Computed values

r2SCAN+SOC run on Sc₂Ir₃Sn₂ (space group No. 160) finished: density of states within about 0.2 eV of the Fermi energy = 0.353 states/eV per atom
HISS run on YRh₂GeP (space group No. 107) finished: density of states within about 0.2 eV of the Fermi energy = 0.289 states/eV per atom
PBEsol+SOC run on Ni₂CuIn (space group No. 123) finished: density of states within about 0.2 eV of the Fermi energy = 0.343 states/eV per atom
r²SCAN run on MnCo₄Ga₃ (space group No. 47) (remark: doubtful) finished: density of states within about 0.2 eV of the Fermi energy = 0.373 states/eV per atom, spin polarization near EF = 46.68 %, largest atomic spin magnetic moment = 3.423 μB
r²SCAN run on YRhP (space group No. 109) finished: density of states within about 0.2 eV of the Fermi energy = 0.452 states/eV per atom
GGA-PBEsol run on cerium monosilicide (space group No. 62), +1.6% [010] uniaxial strain finished: density of states within about 0.2 eV of the Fermi energy = 3.253 states/eV per atom, spin polarization near EF = 47.32 %, largest atomic spin magnetic moment = 0.453 μB, E_strain = 1.675 meV per atom, σ_uniaxial (tensile > 0) = 1.382 GPa
GGA-PBEsol run on Ba₂FePbO₆ (space group No. 225) (remark: not the ground state) finished: density of states within about 0.2 eV of the Fermi energy = 0.119 states/eV per atom, spin polarization near EF = -28.39 %, largest atomic spin magnetic moment = 2.597 μB
MS-PBEl run on ZrNbSi₂As₂ (space group No. 99) finished: density of states within about 0.2 eV of the Fermi energy = 0.242 states/eV per atom